Computed values

Ni2RuIr2 in Immm by DFT (r2SCAN) -> Ni 3d contribution to N(EF) in states per eV per Ni atom 1.30, Ru 4d contribution to N(EF) in states per eV per Ru atom 1.01, Ir 5d contribution to N(EF) in states per eV per Ir atom 1.06
PtYbAs in P63/mmc by DFT (r2SCAN) -> Yb 5d contribution to N(EF) in states per eV per Yb atom 0.27, Yb 4f contribution to N(EF) in states per eV per Yb atom 3.02, Pt 5d contribution to N(EF) in states per eV per Pt atom 0.34, As 4s contribution to N(EF) in states per eV per As atom 0.026, As 4p contribution to N(EF) in states per eV per As atom 0.42
Au3PdSc4 in Pmmm by DFT (r2SCAN) -> Sc 3d contribution to N(EF) in states per eV per Sc atom 0.77, Pd 4d contribution to N(EF) in states per eV per Pd atom 0.21, Au 5d contribution to N(EF) in states per eV per Au atom 0.098
Au5ZrMg4 in P4/mmm by DFT (r2SCAN) -> Zr 4d contribution to N(EF) in states per eV per Zr atom 0.96, Au 5d contribution to N(EF) in states per eV per Au atom 0.059